amorphous InGaZnO4 with a low mass density of 5.53 g cm⁻³, O atom (of a hydroxyl; neighbours In at 2.19 Å (which has 6 O), In at 2.20 Å (6 O), Zn at 2.27 Å (4 O); H at 0.981 Å; 0.98 Å from the defect) at interstitial H (charge +1; as a hydroxyl; nearest metals In at 2.6 Å, In at 2.6 Å, Zn at 2.8 Å, Ga at 3.0 Å and Ga at 3.0 Å)
functional: r²SCAN with half a core hole
remark: such values missed their lab check; a learned potential made the glass
shift of the onset of the O K-edge absorption (relative to the same atom without the defect): 2.39 eV
shift of the centroid of the O K-edge absorption (relative to the same atom without the defect): 1.24 eV